First-principles data

Compound  System  Functional  Remark  Result
Si-containing Σ7 (0001) CSL twist boundary in hcp Ru  number of solute atoms per unit GB area = 0.75 nm⁻²  RPBE  the same calculation in r2SCAN missed its lab check  E_seg at the most stable site (reference: most stable site in bulk Ru, negative = bound) -0.60 eV
H diffusion along the coincidence interface of Ru(0001) with Ti-terminated TiN(111)  16:13 lattice match, 13.9° rotation, strains of 0.3% and 0.3% in TiN  r²SCAN  this method missed its lab check; an idealized interface  solute segregation energy from the preferred site in bulk ruthenium (negative for binding) -0.52 eV